{"compound": "tetragonal Y₂CuZnAs₂O₂", "space_group": "P4̄m2", "system": "temp. 300 K", "method": "DFT (r2SCAN)", "remark": "metallic, and in good metals electrons carry most of the heat; the lattice part leaves out scattering by electrons, so may be too high", "lattice thermal conductivity κ_L in the a direction [W/mK]": 5.6, "lattice thermal conductivity κ_l in the b direction [W/mK]": 5.6, "κ_ph ∥ c [W/mK]": 1.4}
{"compound": "monoclinic MgTi₂O₅", "space_group": "C2/c", "method": "DFT (r2SCAN)", "wavenumber of the highest-lying longitudinal polar phonon [1/cm]": 891}
{"compound": "Dy2B4O9", "space_group": "P-1", "method": "DFT (r2SCAN)", "electron polaron coupling constant α": 6.54, "mean energy of the longitudinal polar phonons [meV]": 70}
{"compound": "hexagonal Dy₃CuGeS₇", "space_group": "P6₃", "method": "DFT (r2SCAN)", "rms displacement of S along c at 298 K [angstrom]": 0.094, "root-mean-square displacement of sulfur perpendicular to the c axis at 298 K [angstrom]": 0.085}
{"compound": "Ba2ScAlTe5", "space_group": "Cmc21", "system": "at 600 K", "method": "r²SCAN+rVV10", "a-axis lattice thermal conductivity of a single 100 nm grain [W/mK]": 1.1, "lattice contribution to the thermal conductivity along b within one grain of size 100 nm [W/mK]": 0.31, "single-grain lattice thermal conductivity κ_l (c axis, 100 nm grain) [W/mK]": 0.45}
{"compound": "monoclinic Zn₂As₂O₇", "space_group": "C2/c", "method": "DFT (r2SCAN)", "max. phonon frequency [1/cm]": 964, "highest LO phonon frequency at Γ [1/cm]": 964, "mean vibrational frequency [1/cm]": 387, "Debye temperature Θ_D based on the mean phonon frequency ⟨ω⟩ [K]": 742, "largest gap in the phonon spectrum [1/cm]": 243, "energy of zero-point lattice vibrations [meV per atom]": 71.9}
{"compound": "rhombohedral KScS₂", "space_group": "R3̄m", "system": "temp. 600 K", "method": "DFT (r2SCAN)", "a-axis lattice thermal conductivity of a single 100 nm grain [W/mK]": 2.9, "lattice contribution to the thermal conductivity along b within one grain of size 100 nm [W/mK]": 2.9, "single-grain lattice thermal conductivity κ_l (c axis, 100 nm grain) [W/mK]": 1.6}
{"compound": "KClO4", "space_group": "Pnma", "system": "holes", "method": "HSE06 with spin–orbit coupling", "remark": "The holes are so heavy that they may hop rather than move in bands, which the calculation assumes", "300 K Seebeck coefficient when doped to 1e+18 carriers per cubic centimeter [μV K⁻¹]": 797, "300 K Seebeck coefficient when doped to 1e+19 carriers per cubic centimeter [μV K⁻¹]": 599, "300 K Seebeck coefficient when doped to 1e+20 carriers per cubic centimeter [μV K⁻¹]": 401, "300 K Seebeck coefficient when doped to 1e+21 carriers per cubic centimeter [μV K⁻¹]": 209}
{"compound": "orthorhombic Sr₅In₂P₆", "space_group": "Pbam", "method": "r²SCAN+rVV10", "remark": "without LO-TO splitting", "ω_max(Γ) [1/cm]": 396}
{"compound": "cubic Cu₄Al", "space_group": "P2₁3", "method": "HSE06 with spin–orbit coupling", "intrinsic carrier concentration at room temperature [cm^-3]": 3.1e+21, "intrinsic carrier concentration at 600 K [cm^-3]": 3.1e+21, "intrinsic carrier concentration at 900 K [cm^-3]": 3.1e+21}
{"compound": "cubic Ba₂LuTaO₆", "space_group": "Fm3̄m", "method": "DFT (r2SCAN)", "mean energy of the longitudinal polar phonons [meV]": 64}
{"compound": "trigonal Sr₃MnSi₂O₈", "space_group": "P3̄m1", "method": "r²SCAN+U and HSE06", "remark": "has imaginary modes", "high-frequency relative permittivity": 3.10, "index of refraction": 1.76, "birefringence Δn": 0.046, "sub-bandgap reflectance": 0.076, "high-frequency polarizability α_∞ [Å³ per formula unit]": 18.1, "wavenumber of the highest-lying longitudinal polar phonon [1/cm]": 1120}